Computed values

low-density a-InGaZnO4 (ρ = 5.53 g/cm³), O atom (neighbours Ga at 1.84 Å (which has 4 O), Ga at 1.87 Å (4 O), Zn at 2.00 Å (4 O); 2.7 Å from the defect) at an O vacancy holding one H (charge -1; as H on metal; the missing O was bonded to 1 In, 1 Ga and 1 Zn; nearest metals Zn at 1.8 Å, In at 2.4 Å, Ga at 2.8 Å, In at 2.9 Å and Zn at 3.0 Å)
functional: LAK on r2SCAN geometries
remark: such values missed their lab check; a learned potential made the glass; metals trap two of the electrons, and in HSE06 such forms are almost never as stable as charge +1; includes a lasting rearrangement of the glass
quadrupole coupling C_Q of ¹⁷O: 5.70 MHz
field-gradient asymmetry η: 0.27

clean monoclinic ZrO2(-111) surface, O atom (in HO2; bonded to O, and to 2 Zr of the surface) of reacted H2O2 (split into HO2 (on Zr) and H (on O)), adsorbed at a surface density of 0.75 × 10¹⁴ per cm²
functional: r2SCAN ΔSCF on r2SCAN+rVV10 geometries
remark: its lab check passed, but had no case like this; other products may be lower
initial-state part of the O 1s shift (relative to the substrate's own line): 1.40 eV

elementary step CH2CHCHCH2* + * → CH2CHCHCH* + H* on Ru(10-15)
functional: optB88-vdW//rev-vdW-DF2
remark: the same calculation in rev-vdW-DF2 missed its lab check
activation barrier from the adsorbed reactant: 0.98 eV
energy of the transition state relative to the gas-phase reactant: -2.07 eV

isolated slab with 3 metal-atom layers built from bulk ferroelectric Pca21 HfO2 in the (111) orientation, polar c axis, coverage of 4 H2O per 45 Å² on each face
functional: r2SCAN+rVV10
remark: not checked against measurements
polar displacement in the film's middle as a share of the bulk's (along the bulk's direction): 72 %
polar displacement of the cations relative to the anions in the film's middle (in-plane magnitude): 0.207 Å
polar displacement of the cations relative to the anions in the film's middle (toward the positive face): 0.068 Å

C [Fd-3m], interstitial Zn, neutral
functional: HSE06 (partly with r2SCAN force constants) + T-matrix
remark: not checked against measurements; from a small supercell, whose images affect the defect strongly
resonant phonon-scattering frequency: 7.1 THz

clean RuAl(110), C atom (bonded to 3 C and Ru) of intact adsorbed Ru(EtCp)2, adsorbed at a surface density of 1.00 × 10¹⁴ per cm²
functional: RPBE ΔSCF on r2SCAN+rVV10 geometries
remark: its lab check passed, but had no case like this; partly dissociated, with a bond stretched by over 18%; at best metastable, as a reacted form is lower
core-level C 1s binding energy (from the Fermi level, calibrated to one measured line): 284.61 eV

hydrolytic cleavage of the Si-Si bond of Si(SiH3)2F-SiH3 in liquid water (cluster model for Si), alternative associative route rather than the lowest found, in neat water with 3 additional explicit waters
functional: PBE0-D3(BJ)/SMD//B3LYP-D4
remark: this method missed its lab check
Gibbs energy barrier at 25 °C (largest rise from the reactants or any minimum reached first): 105.9 kJ/mol

acetic acid adsorbed on α-cristobalite SiO2(101) with 4.9 single silanols per nm², associative (non-dissociative) adsorption at 0.61 nm⁻²
functional: CCSD(T)-corrected RPA+rSE//r2SCAN+rVV10
remark: this method missed its lab check
adsorption energy (negative if bound): -0.83 eV